Computed values

formula; symmetry; case; functional; result
Ba₄Pt₂CuAu; R3m, rhombohedral; SL with (m, n) = (2, 2); PET-OMat-S (machine-learned potential); formation energy per atom -0.5 eV atom⁻¹
SrAgBiS₃; P2₁/m, monoclinic; -; r²SCAN+D3(BJ); calculated band gap Eg 1.4 eV
TlInSb₄; P6/mmm, hexagonal; SL with (m, n) = (1, 1); r²SCAN; "crystal density 7.580 g/cm3; average nearest-neighbor distance ⟨dNN⟩ 3.115 Å; length of lattice vector a 5.485 Å; cell parameter along the c axis 6.778 Å; mean interatomic distance between thallium and its 14 nearest neighbouring atoms 3.650 Å; mean interatomic distance between indium and its 14 nearest neighbouring atoms 3.484 Å"
CaCe₃Se₂S₂; Pmm2, orthorhombic; SL with (m, n) = (2, 2); GGA-PBEsol; formation energy per atom -1.9 eV atom⁻¹